At the SOGGA level, orthorhombic C3HfTi3 (#63) shows an E_f of -0.8 eV atom⁻¹.

According to PBEsol, orthorhombic MgNb6Pd3 (#38) has an E_f of -0.2 eV atom⁻¹.

At the HSE06 level, tetragonal AgGaHg2Te4 (#121) shows an E_f of -0.3 eV atom⁻¹.

According to PBEsol, rhombohedral ordered Hf0.75Zr0.25Fe2 (#160) has an E_f of -0.4 eV atom⁻¹.

At the rev-vdW-DF2 level, tetragonal Ag6Sn2Sr (#123) (remark: doubtful: it includes the strain energy of another functional's geometry) shows an E_f of -0.2 eV atom⁻¹.

At the TM level, cubic CoMn7 (#225) (remark: not the ground state; doubtful: it includes the strain energy of another functional's geometry) shows an E_f of 0.1 eV atom⁻¹.

According to HSE06, tetragonal MnNi2Pt (#123) (remark: doubtful: it includes the strain energy of another functional's geometry) has an E_f of -0.4 eV atom⁻¹.

At the HSE06 level, Lu3Al7 (Cmmm) shows an E_f of -0.3 eV atom⁻¹.

At the AM05 level, tetragonal GeNi4TiZn2 (#123) shows an E_f of -0.4 eV atom⁻¹.

At the TM level, Y3PdNiCuAl3 (P-6) shows an E_f of -0.6 eV atom⁻¹.

According to rev-vdW-DF2, orthorhombic Cl2F2Ge (#43) has an E_f of -1.7 eV atom⁻¹.

At the r²SCAN level, tetragonal ordered Sr0.5Ca0.5Te2 (#125) shows an E_f of -1.3 eV atom⁻¹.

According to PBEsol, rhombohedral ordered Mg0.25Cd0.5Zn0.25Te (#160) (R3m site ordering, fraction of unlike pairs = 20%) has an E_f of -0.5 eV atom⁻¹.

At the PBEsol level, AuInGa4Se8 (P-42m) shows an E_f of -0.5 eV atom⁻¹.

At the r²SCAN level, rhombohedral ordered Rb0.75K0.25InBiH (#160) shows an E_f of -0.3 eV atom⁻¹.

According to PBEsol, triclinic ordered AgAl0.25Ga0.75Te2 (#1) has an E_f of -0.2 eV atom⁻¹.